DFT results

r2SCAN meta-GGA predicts that a N–Y defect pair (N_i–Y_Al) in 2H-aluminum nitride (charge +3, atom: Al with 6 N at 1.82 to 2.33 Å and 1 Al at 2.63 Å, 2.3 Å from the defect) has a ground-state partial charge on aluminum from Bader analysis of 2.41 e and a change in Al Bader charge relative to the perfect crystal of 0.01 e.